Formula, Space group, System, Method, Remark, Result
reaction of F⁻ with the SiGe oxide cluster model Ge(OH)F2-OSiH3 that breaks the Ge–O bond in aqueous solution, -, "3 further explicit waters, etchant at 1 mol/L, a second alternative to the lowest path found, associative path", ωB97M-V/C-PCM//B3LYP-D4, this method missed its lab check, ΔG‡ at 25 °C (maximum rise in G from the reactants or any prior minimum) 39.5 kJ mol⁻¹
formation of SiF3(OH) and SiH(GeH3)(SiH3)2 from SiF3(Si(GeH3)(SiH3)2) and H2O in aqueous solution, -, "undissociated molecules at 1 mol/L in pure water, no explicit solvent", r2SCAN-D4/SMD//B3LYP-D4, checked against only a few measurements, free-energy change ΔG from reactants to products at 25 °C -102.7 kJ mol⁻¹
HfO2, Pca21, "F on O's site next to Ti on Hf's site, charge +2, spin 1/2, on the O site with 3 Hf at a mean 2.10 Å, about C1 symmetry, nucleus: O with 3 Hf at 2.05 to 2.17 Å, 2.78 Å from the atom with the most spin", HSE, the electron may be partly the host's own, spin-up minus spin-down p occupation in the atom's PAW sphere 0.022 electrons
amorphous oxide with a metal composition of In:Ga:Zn = 2:1:3, -, "O atom (of a hydroxyl; neighbours Zn at 1.97 Å (which has 4 O), Zn at 1.97 Å (4 O), Zn at 2.10 Å (4 O); H at 0.986 Å; 0.99 Å from the defect) at interstitial H (charge +1; as a hydroxyl; nearest metals Zn at 2.4 Å, Zn at 2.5 Å, Zn at 2.6 Å, Ga at 2.9 Å and Zn at 3.2 Å), 1 eV broadening, energy scale calibrated to ZnO's measured peak", r2SCAN with a full core hole, not checked against measurements; a learned potential made the glass; includes a lasting rearrangement of the glass, absorption cross-section at the only O K-edge peak 1.59 Mb
earliest intermediate in F⁻ cleavage of Zr–O in the ZrO2 model cluster Zr(OH)3–OZr(OH)3 (aqueous), -, "2 further explicit waters, etchant at 1 mol/L, a path on which the metal first binds the new group; at this point: with the bond whole and a new group other than water on the metal", B3LYP-D4/C-PCM, -, zirconium–oxygen separation along the bond to the leaving group 2.023 Å; Zr–F bond distance (new bond) 2.010 Å; angle between the newly formed bond and the leaving-group bond 97 degrees
wurtzite AlN(0001) thin-film capacitor with its top and bottom Pt(111) electrodes shorted together, -, "8 cation planes thick, fcc Pt strained to fit the film, abrupt single-domain model, with 1/3 H added for each outermost cation at its top interface", PBEsol on r2SCAN+rVV10 geometries, not checked against measurements; an electrode reconstructed, change in mean electron barrier of both interfaces on polarization reversal (Pup − P_down) 0.00 eV; energy difference between polarization states (up minus down) 0.50 J m-2
the aqueous cleavage of the Si-F bond of Si(SiH3)3-F (a cluster model of silicon after a halogen's etch) by acid hydrolysis with H3O⁺, -, "2 further explicit waters, etchant at 1 mol/L, direct path with no adduct", LC-ωPBE-D3(BJ)/SMD//B3LYP-D4, "this method missed its lab check; probably too high, as the hydronium must stay beside the bond", ΔG‡ at 25 °C (maximum rise in G from the reactants or any prior minimum) 75.3 kJ mol⁻¹; log10 of the Eyring rate constant per bond (s⁻¹) at 25 °C and 1 M etchant -0.4
the gas-phase dissociative ionization e⁻ + SnF4(C2H4) → SnF3(C2H4) + F⁺ + 2 e⁻, -, -, CCSD(T)//ωB97X-D3(BJ), not checked against measurements, thermodynamic threshold energy at 0 K 21.97 eV
amorphous oxide with a metal composition of In:Ga:Zn = 5:1:6, -, "O atom (bonded to 1 Ga and 2 Zn; 3.33 Å from the defect) at interstitial H (charge +1; as a hydroxyl; nearest metals In at 2.5 Å, In at 2.6 Å, In at 2.7 Å, Ga at 2.7 Å and Zn at 3.0 Å)", HSE06 on r2SCAN geometries, such values missed their lab check; a learned potential made the glass, ¹⁷O QCC (C_Q) 5.54 MHz
bixbyite In2O3, Ia-3, "Hf on In's site next to interstitial O, in its lowest form at each charge", DD-r2SCAN, the pair may not be bound; the supercell may bias an open shell's anisotropy; not checked against measurements, "lowest principal value of the force dipole tensor at defect charge q = +2, Fermi level at the top of the valence band (positive when it dilates the crystal) 8.6 eV; elastic dipole P_mid (intermediate eigenvalue, positive for outward expansion of the crystal), charge +2, EF = VBM 9.7 eV; most positive principal value of the elastic dipole tensor for charge state +2, Fermi level pinned at the VBM (positive for an expansive defect) 15.1 eV"
gaseous SeH(tBu), -, name: (tert-butyl)hydridoselenium, G0W0@ωB97X-D3(BJ)//ωB97X-D3(BJ), -, "EB of occupied level 1 (numbered from the HOMO, degenerate levels grouped) 8.6 eV; EB of occupied level 2 (numbered from the HOMO, degenerate levels grouped) 10.7 eV; EB of occupied level 3 (numbered from the HOMO, degenerate levels grouped) 12.2 eV; EB of occupied level 4 (numbered from the HOMO, degenerate levels grouped) 12.7 eV; EB of occupied level 5 (numbered from the HOMO, degenerate levels grouped) 13.4 eV; EB of occupied level 6 (numbered from the HOMO, degenerate levels grouped) 14.1 eV"
Ge-H cleavage reaction between F⁻(aq) and the Ge(GeH3)(SiH3)2-H cluster model of SiGe, -, "3 further explicit waters, etchant at 1 mol/L, direct path with no adduct", ωB97M-V/SMD//B3LYP-D4, this method missed its lab check; the change with temperature is unreliable; ωB97M-V's barriers for Ge and SiGe are far above those from measured etch rates, ΔG‡ at 80 °C (maximum rise in G from the reactants or any prior minimum) 191.0 kJ mol⁻¹; log10 of the Eyring rate constant per bond (s⁻¹) at 80 °C and 1 M etchant -15.4